First-principles data

an optimally tuned hybrid (PBE-based, with a spin-orbit correction) predicts that Ga4Al2O9 (C2/m) has a calculated excess of the least direct gap over the band gap, by the optimally tuned hybrid of 0.02 eV. r2SCAN gives Na2Sm3Hg2Tl2 (I4/mmm) a density of 8.50 g/cm³, an energy above competing phases of 20 meV/atom and a states at Fermi level of 0.63 per eV per atom.